DFT results

## GeSiN2O in Cc
DFT-PBEsol results
lattice constant a: 9.173 Å
lattice constant b: 5.658 Å
lattice constant c: 5.004 Å
density: 3.702 g/cm³
mean distance to the nearest neighbour: 1.708 Å
β of the conventional cell: 90.75 °

## BaCu2As2 in I4/mmm
DFT (LDA) results
density of states within about 0.4 eV of the Fermi level: 0.434 states/eV per atom

## Sn2GeSeTe2(11-20) surface in P3m1, 4.3 Å thin film
DFT (LDA) results
electron affinity: 3.89 eV

## Ni, (111) film, about 12 Å thick
DFT-PBE results
density of states within about 0.2 eV of the Fermi level: 1.788 states/eV per atom
spin polarisation near the Fermi level: -80.82 %
largest spin moment on one atom: 0.696 μB